Crystal, Symmetry, Method, Bulk modulus [GPa]
Al2NiRu2Ti, "Cmmm, orthorhombic", PET-OMat-S (machine-learned potential), 192
Mg4RhZn, P4/mmm, DFT-PBEsol, 60